Computed values

[r²SCAN] La3MoC3 (#63): average interband ε₂ between 800 and 2500 nm = 13
[r²SCAN] La2Ni3IrSb4 (#115): average interband ε₂ between 800 and 2500 nm = 31